Within PBEsol, the bcc Mo(001) / Cu-terminated θ-CuAl2(001) junction (listed from the bottom up, matched at 4:1 surface cells, strained by up to 2.5%, each crystal's close-packed rows turned from the last one's by 45°) (remark: the same calculation in r2SCAN missed its lab check; an idealized interface; the two crystals' first layers interlock; a layer is distorted or partly rebuilt; a lower structure may exist) is found to have an interfacial work of adhesion, CuAl₂ overlayer on Mo of 4.99 J/m².